Calculated properties

- NbRu2Al (Fm-3m), Mg substituting for Nb, 1 in 8: GGA-PBEsol average DOS within approximately ±0.4 eV of the Fermi level 0.432 states/eV per atom
- MgLa2CBi (P4/mmm), neutral B interstitial, 40-atom cell: SCAN+rVV10 average DOS within approximately ±0.4 eV of the Fermi level 0.411 states/eV per atom
- C14 TaCo2 (P63/mmc), As substituting for Co (site 2 of 2), 1 in 24: r²SCAN average DOS within approximately ±0.4 eV of the Fermi level 1.167 states/eV per atom, degree of spin polarisation around EF -16.82 %, total spin moment ms of the cell 37.87 Bohr magnetons, maximum local spin moment 1.701 Bohr magnetons
- Ta2NbWS8 (P-6m2), In_W, 1 in 4: rVV10 average DOS within approximately ±0.4 eV of the Fermi level 0.625 states/eV per atom